Computed values

Task: estimate the LAK result for PbZn4S3Se2 (R3m).
Answer: direction-averaged hole mass mh (harmonic mean) 0.533 m₀

Task: estimate the DFT (r2SCAN) result for WV3P4 (Pm).
Answer: mean bond length between the W site and its 6 nearest neighbours 2.479 angstrom

Q: What does vdW-DF2 give for TiRuO3 (R3c)?
A: The conduction-band effective mass is 1.87 m₀.

Task: estimate the vdW-DF-cx result for RbLi2CrO4 (I-42m) (spins alternating (110) planes).
Answer: largest on-site spin moment 0.850 μB